DFT results

- CoCuSb (P4/nmm): r²SCAN electrons per atom (filled shells, Sb 5p) 3.7, band centre from the Fermi level (filled shells, Sb 5p) -3.93 eV